DFT results

TiN(111) slab capped by a complete layer of NH in place of the next N plane, Xe atom (no bond to the surface) of reacted XeF2 (split into Xe (with no bond to the surface) and 2 × F (on Ti)), surface concentration Γ = 1.08 nm⁻²
functional: r²SCAN on r²SCAN+rVV10 geometries
remark: an idealized termination; other products may be lower; the hole is probably overscreened in this small cell
Bader charge of Xe with the core hole (hole charge included): 0.77 e
core-hole-induced increase in the adsorbate's Bader electron count (overestimates CT): 0.35